HSE06 hybrid DFT predicts that ordered YP<sub>0.8</sub>Sb<sub>0.2</sub> (space group R-3m) has a mean density of states in a window of roughly ±0.4 eV centred on E<sub>F</sub> of 0.118 states/eV per atom. DFT (PBEsol) predicts that the (001) surface of NbMo2 (space group I4/mmm) (19.1 Å film) has an E<sub>surf</sub> of 3.99 J m-2. r²SCAN+rVV10 gives the (001) surface of ScAlGe (space group I4/mmm) (13.7 Å film) an E<sub>vac</sub> − E<sub>F</sub> of 3.49 eV. r2SCAN meta-GGA gives La2Mn2Rh3B4 (space group Fmmm) a mean density of states in a window of roughly ±0.4 eV centred on E<sub>F</sub> of 0.298 states/eV per atom, a degree of spin polarisation around E<sub>F</sub> of -31.57 %, a maximum atom-resolved spin moment of 2.012 μ_B and an energy of mixing ΔE<sub>mix</sub> (reference states: La<sub>2</sub>Mn<sub>5</sub>B<sub>4</sub> and La<sub>2</sub>Rh<sub>5</sub>B<sub>4</sub>, both in space group Fmmm) of -31.6 meV per atom. r2SCAN meta-GGA gives a Sb<sub>Si</sub> center in HfWSi (space group Pnma) (sublattice concentration 1/8) a lattice parameter along the a axis of 6.946 Å, a cell parameter along the b axis of 3.540 Å, a lattice parameter c of 8.205 Å, an avg. dopant–NN distance (9 neighbors) of 2.789 Å and a relative change in mean atomic volume of 2.380 %. mBEEF predicts that Mo2OsTe4 (space group P-1) has a m<sub>h</sub>* (harmonic average over directions) of 0.502 m₀. DFT (PBEsol) predicts that Mg<sub>2</sub>BiSbN<sub>4</sub> (space group Pmn2<sub>1</sub>) has a cell volume per atom of 15.1 A^3/atom. SCAN+rVV10 predicts that WAgCu (space group I4mm) has a calculated energy gap of 0.00 eV. BEEF-vdW predicts that the (001) surface of Zr2BN (space group Cmcm) (6.4 Å film) has a mean density of states in a window of roughly ±0.2 eV centred on E<sub>F</sub> of 0.506 states/eV per atom. DFT (PBEsol) gives the (100) surface of La3RhAu (space group Cmcm) (8.2 Å film) a mean density of states in a window of roughly ±0.2 eV centred on E<sub>F</sub> of 1.130 states/eV per atom. DFT (PBEsol) gives Zr<sub>4</sub>C<sub>2</sub>SbAs (space group P-6m2) a mean density of states in a window of roughly ±0.4 eV centred on E<sub>F</sub> of 0.451 states/eV per atom. DFT-LDA predicts that a (10-11) slab of V<sub>3</sub>Ru<sub>2</sub>Ga<sub>2</sub> (space group R-3m) (10.7 Å slab) has an E<sub>vac</sub> − E<sub>F</sub> of 4.83 eV. N12 gives a (010) slab of OI-hafnium(IV) oxide (15.0 Å slab) an ionization energy of 7.02 eV. DFT (PBEsol) predicts that a (100) slab of V<sub>3</sub>Ru<sub>5</sub> (space group Pbam) (13.0 Å slab) has an E<sub>vac</sub> − E<sub>F</sub> of 4.27 eV. MS-B86bl gives Ga substituting for Sn in Li2Sn2Se3 (space group P-1) (1 in 10) (remark: doubtful: it includes the strain energy of another functional's geometry) a substitution energy E<sub>sub</sub> of 0.69 eV. DFT (PBEsol) predicts that Ba<sub>4</sub>HfRu<sub>3</sub>O<sub>12</sub> (space group R-3m) has a cell volume per atom of 13.6 A^3/atom. HSE06 hybrid DFT gives an As<sub>C</sub> center in mercuric cyanamide (HgCN<sub>2</sub>) (space group P2<sub>1</sub>/c) (sublattice concentration 1/8) (remark: doubtful: it includes the strain energy of another functional's geometry) a substitution energy E<sub>sub</sub> of 3.19 eV. N12 predicts that a H<sub>i</sub><sup>0</sup> center in Ca<sub>3</sub>Mg<sub>2</sub>Ga<sub>4</sub> (space group C2/m) (27-atom simulation cell, with respect to the elemental phases) (remark: doubtful: it includes the strain energy of another functional's geometry) has a formation energy of -0.09 eV. r²SCAN+SOC predicts that a Sc<sub>Rh</sub><sup>0</sup> center in Sc<sub>2</sub>Rh<sub>6</sub>B (space group Fm-3m) (36-site supercell) has a mean density of states in a window of roughly ±0.4 eV centred on E<sub>F</sub> of 0.666 states/eV per atom. mBEEF gives Hg substituting for Ga in Sc3NiGa2Al3 (space group P31m) (1 in 6) a mean density of states in a window of roughly ±0.4 eV centred on E<sub>F</sub> of 0.333 states/eV per atom. r²SCAN+D3(BJ)+SOC gives RbHg<sub>2</sub>InTe<sub>4</sub> (space group I222) a formation energy from the elements of -0.52 eV atom⁻¹. r2SCAN meta-GGA predicts that a Mn<sub>Co</sub> center in ZrRuCoGa (space group F-43m) (25% Mn-doped) has a mean density of states in a window of roughly ±0.4 eV centred on E<sub>F</sub> of 0.323 states/eV per atom, a degree of spin polarisation around E<sub>F</sub> of 47.94 %, a net spin magnetic moment per cell of 4.079 μ_B and a maximum atom-resolved spin moment of 3.479 μ_B. r2SCAN meta-GGA gives Rb<sub>2</sub>PdF<sub>3</sub>Cl (space group Amm2) a formation energy from the elements of -2.20 eV atom⁻¹. vdW-DF3-opt2 predicts that an isolated sheet of La<sub>2</sub>SnI<sub>2</sub> (space group P-3m1) (thickness of 3 layers) has an ionization energy of 4.67 eV.